## NaCd6F12 in R-3
r2SCAN meta-GGA results
plasma frequency: 2.45 eV
√⟨v_F²⟩: 6.71 ×10⁵ m/s
electrical resistivity times electron MFP: 57.0 ×10⁻¹⁶ Ω m²
min. plasma freq.: 2.39 eV
maximum plasma energy ħω_p: 2.48 eV
ρλ product along the best axis: 56.0 ×10⁻¹⁶ Ω m²

## Y3PtAl3Sn2 in P-62m
r2SCAN meta-GGA results
average interband contribution to Im(ε) in the 800–2500 nm range: 14